First-principles data

| formula | symmetry | system | theory | remark | result |
|---|---|---|---|---|---|
| diamond cubic Si | - | Ga_Si–Cr_i complex, μ_tot(q = +1) = 4 μB, μ_tot(q = 0) = 5 μB | HSE06 | such energies were too low in their lab check | vertical emission energy if radiative (electron capture at charge +1) 0.80 eV; vertical photoionization energy (electron release from charge 0) 0.94 eV; vertical emission energy if radiative (hole capture at charge 0) 0.20 eV; vertical photoionization energy (hole release from charge +1) 0.34 eV |
| single Zr atom on unsupported 1H-phase MoTe2 monolayer with one substitutional O at an upper-face Te site | - | relaxed adsorption configuration, approached from below | r²SCAN+rVV10 | this method missed its lab check | height above the sheet's mid-plane -3.52 Å |
| dissociation of adsorbed Co(CO)3(NO) into adsorbed Co(CO)2(NO) and CO on the Al/Co-terminated CoAl(110) surface bearing 2.2 CH3CH(CH2)CH3 per nm² | - | lateral cell area: 0.91 nm² | harmonic transition-state theory on optB88-vdW//rev-vdW-DF2 | the same calculation in rev-vdW-DF2 missed its lab check on clean surfaces' barriers; an adsorbed state may be short-lived; it may split as it lands; the saddle is mainly another motion than the bond's breaking; may be too fast, as any rise to the separated fragments isn't counted | log10 of the forward rate constant in s⁻¹ (200 °C) 12.6; log10 of the forward rate constant in s⁻¹ (300 °C) 12.6; log10 of the forward rate constant in s⁻¹ (400 °C) 12.6 |
| monoclinic ZrO2 | P21/c | Ga on Zr's site next to N on O's site, charge +3, spin 1/2, on the O site with 3 Zr at a mean 2.09 Å, about C1 symmetry | HSE06 | - | net spin on all the Ga atoms 0.02 electrons; net spin on all the N atoms 0.54 electrons; net spin on all the O atoms 0.41 electrons; net spin on all the Zr atoms 0.04 electrons |